Computed values

Formula  Space group  System  Functional  Remark  Result
RuTi  Pm-3m, no. 221  vacancy-mediated Rh diffusion, on the Ru sublattice, in a pair with one Ru vacancy  RPBE on r²SCAN geometries  not checked against measurements; an upper bound; activation energies built on it missed their lab check  activation energy for migration in three dimensions 3.92 eV; maximum saddle-point energy of the dopant-moving jumps, with the lowest dopant–vacancy pair as zero 3.73 eV
Ta  P42/mnm, no. 136  Ag diffusing interstitially  r2SCAN meta-GGA  not checked against measurements; a lower path may be missing; activation energies built on it missed their lab check  migration energy along [001] 1.10 eV; activation energy for migration in three dimensions 1.20 eV
diffusion of the pair of substitutional Cl and a vacancy on Sc sites in bulk L12 Al3Sc  -  -  DFT (PBEsol)  not checked against measurements; a path might leave an antisite behind  activation barrier for migration 2.56 eV
Ni2Si  Pnma  Ti migration by the interstitial mechanism, axes b < a < c  r2SCAN meta-GGA  not checked against measurements; the whole cell distorts, so it may depend on the cell's size  migration energy along [010] 1.45 eV; activation energy for migration in three dimensions 1.97 eV; formation energy of the highest transition state for Ti migration, referenced to bulk Ti 4.34 eV
Mo3Al  Pm-3n  Bi migration by the vacancy mechanism, on Mo's site, paired with a vacancy of Mo  RPBE on r²SCAN geometries  not checked against measurements; an upper bound; activation energies built on it missed their lab check  activation energy for migration in three dimensions 4.13 eV; maximum saddle-point energy of the dopant-moving jumps, with the lowest dopant–vacancy pair as zero 3.16 eV
diffusion of the pair of substitutional Zn and a vacancy on Si sites in bulk C11b MoSi2  -  -  RPBE  not checked against measurements  activation barrier for migration 0.58 eV
anatase (TiO2)  -  Ag diffusing interstitially, path: the lowest for long-range travel, charge +1  HSE06 hybrid DFT  not checked against measurements  migration energy ΔEm 0.85 eV; ΔVm (> 0 if the migration barrier rises under compression) 5.3 Å³; strain derivative of the migration barrier for biaxial strain in the (001) plane (tensile positive) 35 meV/%; min. dE_m/dε over orientations (uniaxial stress ∥ [100], tensile ε > 0) -112 meV/%; max. dE_m/dε over orientations (uniaxial stress ∥ [100], tensile ε > 0) 140 meV/%
diffusion of the pair of substitutional S and a vacancy on Ni sites along the coincidence interface of NiAl(110) with Ru(0001)  -  commensurate 8:15 supercell, rotated 30°, with Ru strained -0.2%/-2.2%  DFT (PBEsol)  the same calculation in r2SCAN missed its lab check; an idealized interface; a path might leave an antisite behind; may depend on the cell's width; a lower path may exist  migration barrier along [1-10] 2.86 eV; excess migration barrier over bulk for the easiest direction 0.16 eV; migration barrier in the easiest direction minus the bulk's, plus the segregation energy -2.08 eV